Formula; Space group; Case; Theory; Remark; Surface formation energy [J m-2]
PbNb2O6; P-3; (10-12) surface; r2SCAN meta-GGA; perhaps lowered by a distortion; 0.48
Sc8Co7Rh (1 1 1) surface; Pm-3m; -; r2SCAN meta-GGA; -; 2.14
Sr2AgHg2(AsO4)3; I41/acd; (100) surface; r2SCAN meta-GGA; may be polar; 0.89
K4Zn2Sn12Ge9 (2 1 1) surface; P42/mmc; -; r2SCAN meta-GGA; may be polar; 0.63
SrBi2O6 (0001) surface; P-31m; -; r2SCAN+rVV10; perhaps lowered by a distortion; 1.61
Hf4O5N2; I4cm; (110) surface; r2SCAN meta-GGA; -; 1.70
Rb3Au3Zn4; P-3m1; (10-11) surface; DFT-LDA; -; 0.61
KNaSi2O5 (0 1 0) surface; P21/c; -; r2SCAN+rVV10; -; 0.62
IrTaO4 (2 1 1) surface; P-421m; -; r2SCAN meta-GGA; may be polar; 1.70
YRu3B2 (30-31) surface; P6/mmm; -; r2SCAN+rVV10; -; 2.72
GaAlO3; Pna21; (010) surface; r2SCAN meta-GGA; -; 1.67
CsIrTaO6 (0 1 0) surface; Imma; -; r2SCAN meta-GGA; -; 0.86